Simulation summary

Calculations on the Pd(3d5/2) photoemission peak of palladous nitrate (P2_1/c, #14) with hybrid DFT (HSE06) yield a binding energy relative to the valence band maximum of 334.44 eV.

Calculations on IrSbSe4 (C2/m, #12) with r2SCAN+rVV10 yield an Ir-projected mean phonon frequency of 149 cm-1, a Sb-projected mean phonon frequency of 146 cm-1 and a Se-projected mean phonon frequency of 167 cm-1.